Computed values

* strontium gallium germanide (Sr$_2$Ga$_3$Ge) [Pmm2]: r2SCAN meta-GGA calculated density 5.021 g/cm^3, mean nearest-neighbour (NN) spacing 2.777 Å, lattice constant a 4.295 Å, b-axis length 4.748 Å, length of lattice vector c 7.412 Å, average Ga-site bond length (3 nearest neighbors) 2.467 Å
* Mn-Al compound MnAl [P4/mmm]: BEEF-vdW (remark: without LO-TO splitting) top zone-centre optical mode 341 cm-1
* Hf-Ti-Cu compound HfTi$_2$Cu$_3$ [P$\bar{3}$m1]: GGA-PBEsol lowest optical phonon frequency at Γ (imaginary shown as negative) 48.37 cm-1
* SnZnSeTe [Pm]: DFT-LDA calculated electronic band gap 0.00 eV
* rhombohedral As$_2$Te$_3$, -0.8% biaxial strain in the (0001) plane: HISS calculated minimum direct band gap 0.678 eV; vs lab value: unstrained As2Te3 (monoclinic, C2/m): band gap = 1.0 eV (0 K)
* tetragonal Ag2HgSnTe4 [I-42m]: GGA-PBEsol Hill-averaged shear modulus G$_H$ 13.17 GPa, VRH-averaged elastic modulus E 35.99 GPa, stiffness matrix element C11 55.96 GPa, stiffness matrix element C12 39.48 GPa, stiffness matrix element C13 39.98 GPa, stiffness matrix element C33 54.27 GPa
* Y$_2$Si$_2$O$_7$ [P2$_1$/m]: r2SCAN meta-GGA ΔH$_f$ -3.51 eV per atom
* Hf-Ta-Nb-Mo compound HfTaNbMo$_3$ [Cmm2]: HSE03 DOS within ~0.2 eV of E$_F$ 0.792 states/eV per atom